When KNaNb<sub>2</sub>O<sub>6</sub> (potassium sodium niobate) (space group Cm) is calculated with DFT-r2SCAN, the calculated E<sub>g</sub> is 2.63 eV.